Simulation summary

Q: What does r²SCAN+rVV10 give for hexafluorobutadiene adsorbed on Si(100)-(2×1), with one Cl on each dimer atom (coverage 0.85 × 10¹⁴ cm⁻², molecular state) (remark: not checked against measurements)?
A: The E_slab+ads − E_slab − E_ads,free is -0.34 eV.

Q: What does RPBE//rev-vdW-DF2 give for the NH₃ adsorbate on molybdenum (110) with ethylbenzene preadsorbed at an areal density of 1.7 nm⁻² (1.75 nm² cell, PhEt: ethylbenzene) (remark: the same calculation in rev-vdW-DF2 missed its lab check on clean surfaces; the search may have missed a lower arrangement of the layer)?
A: The chemisorption or physisorption energy (negative if bound) is -0.28 eV.